Calculated properties

According to PBEsol, Sc2InN3 in Pmmm has a V/N of 11.7 A^3/atom. According to r²SCAN, a (001)-oriented F₆Li₂Ti surface in P4₂/mnm (18.1-Å-thick slab) has a valence band maximum below the vacuum level of 8.79 eV. According to PET-OMat-S+D3(BJ) (machine-learned potential), SnGeS2Se2 in Pm has a formation energy from the elements of -0.32 eV/atom. According to MACE-MPA-0+D3(BJ) (machine-learned potential), Al₂As₂InSb in Imm2 has a V/N of 26.3 A^3/atom. According to SevenNet-0 (machine-learned potential), BaFe₂S₃ in Cmcm has a formation energy from the elements of -1.03 eV/atom. At the PBEsol level, a (100)-oriented Al₄Ni₃Pt surface in Cmmm (11.6-Å-thick slab) shows a mean nearest-neighbour distance of 2.466 Å, a slab thickness between the outermost nuclei of 11.34 Å and a smallest interatomic separation of 2.415 Å. At the PBE level, the (001) surface of Ag in Fm-3m (12.2 Å film) shows a vacuum work function of 4.08 eV. When the (001) surface of Ag (Fm-3m) is measured, the work function is 4.64 eV (fcc, single crystal, (001) face). At the r²SCAN level, ThCo2Si2 in I4/mmm (remark: doubtful: it includes the strain energy of another functional's geometry) shows a formation energy from the elements of -0.75 eV/atom. According to PBEsol, HgPbS₂ in R3m has a formation energy from the elements of -0.27 eV/atom. At the r²SCAN level, Ga₃In₂P₂Sb₃ in Imm2 shows a V/N of 27.3 A^3/atom. According to LDA, a (100)-oriented wurtzite-derived GeMgN₂ surface (11.0-Å-thick slab) has an electron affinity (EA) of 3.55 eV. According to PBEsol, AlGaO₃ in R32 has a static relative permittivity of 12.7. According to optB88-vdW, Mo₃Te₈Zr in Pm has an electronic density of states near the Fermi level (within about 0.4 eV) of 0.541 states/eV per atom. At the optB88-vdW level, Bi substituting for Se (site 1 of 2) in 4Hb-TaSe2 in P63/mmc (1 in 24) shows an electronic density of states near the Fermi level (within about 0.4 eV) of 0.583 states/eV per atom. According to r²SCAN+D3(BJ), a (101̄0)-oriented GaIn₅N₆ surface in P31m (5.2-Å-thick slab) (remark: doubtful: it includes the strain energy of another functional's geometry) has a surface energy σ of 1.80 J m⁻². According to PBEsol, the (001) surface of WMo in P21/m (15.4 Å film) has a vacuum work function of 4.39 eV.